Computed values

the reaction MoO2F2* + AlH2* → AlH2F* + MoO2F* on Mo(110)
functional: harmonic transition-state theory on RPBE//rev-vdW-DF2
remark: a lower path, on which other bonds change too, may exist
log10 of the forward rate constant in s⁻¹ (200 °C, per site at unit coverages): 5.0
log10 of the forward rate constant in s⁻¹ (300 °C, per site at unit coverages): 6.3
log10 of the forward rate constant in s⁻¹ (400 °C, per site at unit coverages): 7.2
log10 of the backward rate constant in s⁻¹ (300 °C, per site at unit coverages): -3.9

bimolecular surface reaction of Zn(C2H5) and RuCl4 adsorbates to Zn(C2H5)Cl and RuCl3 adsorbates on the (0001) face of ruthenium
functional: harmonic transition-state theory on r2SCAN+rVV10//rev-vdW-DF2
remark: the same calculation in rev-vdW-DF2 missed its lab check on barriers; DFT didn't follow the whole path; a reactant or product has no intact minimum
log10 of the forward rate constant in s⁻¹ (200 °C, per site at unit coverages): -19.6
log10 of the forward rate constant in s⁻¹ (300 °C, per site at unit coverages): -13.9
log10 of the forward rate constant in s⁻¹ (400 °C, per site at unit coverages): -9.8

the reaction CH3CH(CH3)NH2* → CH3C(CH3)NH2* + H* on Rh(111)
functional: harmonic transition-state theory on optB88-vdW//rev-vdW-DF2
remark: the same calculation in rev-vdW-DF2 missed its lab check on barriers
log10 of the forward rate constant in s⁻¹ (200 °C): 4.6
log10 of the forward rate constant in s⁻¹ (300 °C): 6.0
log10 of the forward rate constant in s⁻¹ (400 °C): 7.0
log10 of the backward rate constant in s⁻¹ (300 °C, per site at unit coverages): 5.3
log10 of the reaction probability per collision from the gas (300 °C): 0.0

the reaction CH3O* → HCHO* + H* on Si-terminated ZrSi2(021) (axes c < a < b)
functional: harmonic transition-state theory on optB88-vdW//rev-vdW-DF2
remark: the same calculation in rev-vdW-DF2 missed its lab check on barriers
log10 of the forward rate constant in s⁻¹ (200 °C): -4.3
log10 of the forward rate constant in s⁻¹ (300 °C): -1.4
log10 of the forward rate constant in s⁻¹ (400 °C): 0.6
log10 of the backward rate constant in s⁻¹ (300 °C, per site at unit coverages): 1.8